First-principles data

- K3HoSi2O7 (P63/mcm), at 300 K: DFT-r2SCAN median free path (heat carriers) 19 nm, median speed (heat carriers) 3.3 km/s, median lifetime (heat carriers) 4.5 ps
- FeO₈P₂Zn (P2₁/m): r2SCAN+U rms displacement along one axis at 298 K (Zn) 0.095 Å, rms displacement along one axis at 298 K (Fe) 0.080 Å, rms displacement along one axis at 298 K (P) 0.077 Å, rms displacement along one axis at 298 K (O) 0.096 Å
- Cu₂HgS₂Se₂Si (C2): HSE06 + spin-orbit coupling undoped Seebeck coefficient (600 K) -551 μV/K, undoped Seebeck coefficient (900 K) -396 μV/K
- Mg₄MnSeTe₄ (I-4): r2SCAN+rVV10 and HSE06 elastic constant (C11) 56.3 GPa, elastic constant (C12) 32.3 GPa, elastic constant (C13) 36.4 GPa, elastic constant (C33) 52.4 GPa, elastic constant (C44) 19.3 GPa, elastic constant (C66) 15.3 GPa
- Li₄O₄Ti (Cmcm): DFT-r2SCAN rms displacement at 298 K (Li, a) 0.104 Å, rms displacement at 298 K (Li, b) 0.104 Å, rms displacement at 298 K (Li, c) 0.105 Å, rms displacement at 298 K (Ti, a) 0.066 Å, rms displacement at 298 K (Ti, b) 0.071 Å, rms displacement at 298 K (Ti, c) 0.066 Å
- Ba₃S₅Si (I4/mcm): r2SCAN+rVV10 rms displacement along one axis at 298 K (Ba) 0.107 Å, rms displacement along one axis at 298 K (Si) 0.089 Å, rms displacement along one axis at 298 K (S) 0.117 Å
- Al₁₆Pd₇Ti₆ (Fm-3m): DFT-r2SCAN highest phonon energy 51 meV
- F₇LaSn (P2₁/c), p-type conduction: r2SCAN + spin-orbit coupling (remark: The holes are so heavy that they may hop rather than move in bands, which the calculation assumes) Seebeck coefficient at 900 K (doping 1e+18 per cm³) 854 μV/K, Seebeck coefficient at 900 K (doping 1e+19 per cm³) 656 μV/K, Seebeck coefficient at 900 K (doping 1e+20 per cm³) 458 μV/K, Seebeck coefficient at 900 K (doping 1e+21 per cm³) 262 μV/K